## bare rutile TiO2(110), recoil ejection of Ti from the surface, outward normal impulse on the titanium atom, bound to the surface via 5 oxygen neighbors and recessed 1.44 Å from the highest atom, recoil energy 27.24 eV, one trajectory in a 1.15 nm² cell at 0 K
r2SCAN molecular dynamics results
mag. moment on the Ti (atomic spheres, 5.21 fs): 0.00 μ_B
mag. moment on the Ti (atomic spheres, 10.64 fs): 0.00 μ_B
mag. moment on the Ti (atomic spheres, 15.49 fs): 0.00 μ_B
mag. moment on the Ti (atomic spheres, 22.06 fs): 1.24 μ_B
mag. moment on the Ti (atomic spheres, 28.35 fs): 1.84 μ_B
mag. moment on the Ti (atomic spheres, 36.95 fs): 1.91 μ_B